Q: What does vdW-DF-cx give for B4Mo3 [Immm]?
A: The density of states N(E) averaged over approximately E_F ± 0.2 eV is 0.442 states/eV per atom.